## Ga2O3 (R-3c), corundum-type structure, in tension along [2-1-10], other stresses relaxed
DFT (r2SCAN) results
remark: past the first instability in r2SCAN
Ga-O bond length (most elongated bond of this type) under a tensile strain of 11.6%: 2.355 Å
Ga-O bond length (most elongated bond of this type) under a tensile strain of 12.1%: 2.378 Å
Ga-O bond length (most elongated bond of this type) under a tensile strain of 12.5%: 2.408 Å
Ga-O bond length (most elongated bond of this type) under a tensile strain of 13.1%: 2.462 Å
Ga-O bond length (most elongated bond of this type) under a tensile strain of 13.8%: 2.536 Å
Ga-O bond length (most elongated bond of this type) under a tensile strain of 15%: 2.660 Å